DFT results

When intermetallic Ta4Mo3 in P6/mmm is calculated with DFT (r2SCAN), the volume is 17.4 Å³/atom.
We ran r²SCAN+rVV10 on CO2 (carbon dioxide) in P42/mnm (under 0.5 GPa) and found that its calculated smallest direct gap is 7.704 eV.
We ran HSE06+D3(BJ) on tungsten titanium selenide (WTi3Se8) in P-6m2 (same cell size and shape as WMo3Se8) (remark: doubtful: the step to a band edge, which was taken from another method's bands, may not hold here) and found that its calculated band gap is 0.15 eV.
We ran hybrid DFT (HSE06) on nickel vanadium oxide (NiVO4) in C2/m (+3% [010] uniaxial strain, lateral dimensions fixed) and found that its net magnetic moment is 0.17 μB/atom.
When CaMg5ZnCu in C2/m is calculated with DFT (PBEsol), the density of states within about 0.4 eV of the Fermi level is 0.460 states/eV per atom and the energy relative to the Imm2 order is 1.350 meV/atom.
We ran DFT-LDA on Fe2CoCuB4 in Imm2 and found that its calculated band gap is 0.00 eV.
When Cr6SnSi in P3 is calculated with DFT (r2SCAN) (remark: doubtful), the density is 7.702 g/cm³ and the mean distance to the nearest neighbour is 2.323 Å.
When ZnCdHg4S2Se4 in Cm is calculated with revPBE0, the calculated smallest direct gap is 1.283 eV.
When intermetallic AgCuAl4 in C2/m is calculated with DFT (r2SCAN), the mean distance from the Al site to its 12 nearest neighbours is 2.796 Å.
When CSiZr2 in P63/mmc is calculated with DFT-LDA, the density of states within about 0.2 eV of the Fermi level is 0.342 states/eV per atom.
When intermetallic MgIn3 in Pm-3m is calculated with GW (G0W0@PBE) (remark: doubtful), the mean Fermi velocity is 12.02 10⁵ m/s.
When intermetallic TiFe4In in F-43m (under biaxial strain of +2.4% in the (111) plane) is calculated with OFR2 (remark: doubtful), the net magnetic moment is 1.09 μB/atom.
When ScAgS2 in P3m1 is calculated with MACE-MPA-0 (machine-learned potential), the formation energy is -1.23 eV/atom.
We ran DFT (r2SCAN) on C5Si4Zr in R3m and found that its formation energy is -0.21 eV/atom.
We ran MACE-MPA-0 (machine-learned potential) on intermetallic Hf5RhCo4 in P4/mmm and found that its lowest optical phonon at the zone centre (negative if imaginary) is 37.91 cm⁻¹.
When rubidium niobium iodide (Rb2NbI6) in Fm-3m is calculated with rSCAN, the volume is 42.2 Å³/atom.
When GeH4 (germanium tetrahydride) in I-43m is calculated with r²SCAN+D3(BJ) (remark: doubtful: two programs disagree under rev-vdW-DF2), the volume is 13.9 Å³/atom.
We ran r²SCAN+rVV10 on ReS3SeTi in R3m and found that its volume is 18.7 Å³/atom.
We ran hybrid DFT (HSE06) on F2I4PbRb2 in I4/mmm and found that its volume is 39.6 Å³/atom.
When Al3NbMo4 in P4/mmm is calculated with mBEEF, the density of states within about 0.2 eV of the Fermi level is 0.618 states/eV per atom.
We ran BEEF-vdW on Hf2Si (dihafnium silicide) in I4/mcm and found that its elastic constant C33 is 275.0 GPa, its elastic constant C44 is 122.8 GPa, its Poisson's ratio (Hill average) is 0.213, its longitudinal speed of sound in a polycrystal is 4.982 km/s, its transverse speed of sound in a polycrystal is 3.007 km/s and its elastic Debye temperature is 373.1 K.
When ZrGe2 in P6222 is calculated with MS-B86bl, the formation energy is -0.61 eV/atom.
We ran DFT (PBEsol) on TiNb4 in I4/m and found that its volume is 17.3 Å³/atom.
When Bi2KNaO12Ti4 in Amm2 is calculated with hybrid DFT (HSE06), the calculated smallest direct gap is 4.094 eV.
We ran DFT (r2SCAN) on scandium indium aluminum nitride (Sc2In2Al3N7) in Cm (uniaxial strain ∥ [010]: -0.8%) and found that its calculated smallest direct gap is 2.628 eV.
When magnesium zinc oxide (MgZn5O6) in C222 (under biaxial strain of -0.8% in the (010) plane) is calculated with rigid-ion Morse (force field), the volume is 11.7 Å³/atom.
We ran SevenNet-l3i5 (machine-learned potential) on intermetallic Nb2FeCo2 in Immm and found that its shear modulus (Hill average) is 41.51 GPa, its Young's modulus (Hill average) is 116.0 GPa, its Poisson's ratio (Hill average) is 0.398, its longitudinal speed of sound in a polycrystal is 5.342 km/s, its transverse speed of sound in a polycrystal is 2.201 km/s and its elastic Debye temperature is 308.2 K.
We ran hybrid DFT (HSE06) on magnesium bismuth oxide (MgBi2O4) in C2/m (under 4.5 GPa) and found that its lattice constant a is 10.89 Å, its lattice constant b is 3.237 Å, its lattice constant c is 6.367 Å, its density is 8.863 g/cm³, its mean distance to the nearest neighbour is 2.127 Å and its shortest distance from O to its first shell of neighbours is 2.024 Å.
We ran DFT-LDA on hafnium titanium telluride (HfTi2Te6) in P-31c and found that its density of states within about 0.4 eV of the Fermi level is 0.514 states/eV per atom.
When C2H6N10S2 in P-1 is calculated with optB86b-vdW, the mean electron effective mass is 2.75 m_e.
When intermetallic IrNi12Ga3 in P4/mmm is calculated with BEEF-vdW, the density of states within about 0.4 eV of the Fermi level is 1.074 states/eV per atom, the spin polarisation near the Fermi level is -19.05 % and the largest spin moment on one atom is 0.618 μB.
We ran DFT (r2SCAN) on intermetallic TaRhPdZn in I-4m2 and found that its density is 12.80 g/cm³, its mean distance to the nearest neighbour is 2.728 Å, its lattice constant a is 3.979 Å, its lattice constant c is 7.466 Å and its mean distance from the Pd site to its 12 nearest neighbours is 2.757 Å.